DFT results

PBEsol gives TiMo2NbSi4 [Pmm2] an E_form of -0.40 eV atom⁻¹.